DFT results

Crystal & Space group & System & Functional & Remark & Result \\
\hline
NaAg2Cl3 & I4/mmm & - & HSE06 & - & calculated lowest direct band-gap energy E$_{dir}$ 4.379 eV \\
Ta$_{4}$W$_{3}$Mo & #47 & niobium dopant on a tantalum site (next to 4 Mo and 4 W), 1 in 16 & HSE06 & - & substitution energy 0.13 eV \\
RuPt$_{2}$Ni$_{2}$Al$_{5}$ & #99 & neutral platinum on the nickel site (14-fold site), 40-atom cell, from the pure elements & PBEsol & - & formation energy E$_{f}$ -0.69 eV \\
Rh$_{4}$Co & #12 & - & WC & - & net magnetization 0.36 μ_B/atom \\
LaCuO$_{3}$ & #167 & cadmium dopant on a copper site, 25% Cd & r2SCAN+SOC & - & density of states N(E) averaged over approximately E$_{F}$ ± 0.4 eV 0.261 states/eV per atom \\
(10-10) Hf$_{2}$VN$_{3}$ surface & #164 & 10.8 Å film & HSE06 & doubtful & calculated electronic band gap 0.00 eV \\
(110) Ti$_{5}$Ru$_{4}$Rh surface & #123 & 8.6 Å film & r2SCAN & - & calculated electronic band gap 0.00 eV \\
Zr$_{4}$N$_{4}$AtI$_{3}$ & #42 & - & rev-vdW-DF2 & - & excess enthalpy over a mechanical mixture of Pmmn ZrNAt and Pmmn ZrNI -0.051 meV atom⁻¹ \\